Formula	Case	Functional	Remark	Closest bonding distance of adsorbate Cl to surface Y [angstrom]
atomic Cl adsorbed on fluorinated bixbyite Y2O3(111), with 3.1 bridging F per nm²	coverage of 0.52 × 10¹⁴ cm⁻²	r2SCAN+rVV10	a self-trapped state could be lower; the gap nearly closes, so it's sensitive to the cell and method	2.92